DFT results

GeC₇ [#215] | GFN1-xTB (tight binding) | aggregate shear-wave velocity VS 7.846 km/s | ΘD (elastic) 1340 K
Li₃Ag₃Sn₂ [#25], substitutional Bi impurity at the Sn site (site 1 of 2), 1 out of 8 | PET-MAD-S 1.6 (machine-learned potential) | ΔE_sub -0.03 eV
Ba₃Sc₂O₆ [#139] | SevenNet-l3i5 (machine-learned potential) | volume per atom 17.3 A^3/atom
Hf₄N₃ (112̄0) [#160], t_film = 8.0 Å | r2SCAN | workfunction 3.57 eV